| compound | symmetry | functional | result |
|---|---|---|---|
| intermetallic LaRuIn4 | Pmma | DFT-r2SCAN | electrons per atom (filled shells, La 5d) 2.1; band centre from the Fermi level (filled shells, La 5d) -2.09 eV; electrons per atom (filled shells, La 4f) 0.2; band centre from the Fermi level (filled shells, La 4f) -1.07 eV; electrons per atom (filled shells, Ru 4d) 7.5; band centre from the Fermi level (filled shells, Ru 4d) -1.77 eV |
| vanadium aluminum tin carbide V4AlSnC2 | P-6m2 | DFT-r2SCAN | permittivity at 633 nm (ε1) 6.0; permittivity at 633 nm (ε2) 22 |
| Fe2(CO3)3 | R3 | DFT-HSE06 | calculated band gap 3.5 eV |
| intermetallic ScCoCu | Imma | DFT-r2SCAN | mean Bader basin volume (Sc) 11.1 Å³; mean Bader basin volume (Co) 16.0 Å³; mean Bader basin volume (Cu) 15.4 Å³ |